First-principles data

crystal & case & theory & remark & quadrupole coupling C_Q of ¹⁷O [MHz] & field-gradient asymmetry η \\
\hline
amorphous In-Ga oxide (In:Ga = 2:1) & O atom (neighbours Ga at 1.91 Å (which has 4 O), Ga at 1.98 Å (5 O), In at 2.27 Å (6 O), In at 2.40 Å (3 O); 2.51 Å from the defect) at an O vacancy holding one H (charge -1; as H on metal; the missing O was bonded to 2 In and 1 Ga; nearest metals In at 1.4 Å, In at 1.9 Å, Ga at 2.2 Å, In at 3.4 Å and In at 3.4 Å) & HSE06 on r2SCAN geometries & such values missed their lab check; a learned potential made the glass; metals trap two of the electrons, and in HSE06 such forms are almost never as stable as charge +1 & -4.57 & 0.58 \\